RPBE//rev-vdW-DF2 predicts that the reaction HI* → H* + I* on Ru(0001) precovered with 3.1 Me-amd per nm² (1.59 nm² cell, Me-amd: N,N'-dimethylacetamidinate) (remark: the clean surface's value is doubtful; the saddle is mainly another motion than the bond's breaking; it binds differently on the clean surface; the clean surface's cell may differ in width) has a coverage-induced shift of the transition-state energy from its clean-surface value, both relative to the gas phase of 1.65 eV.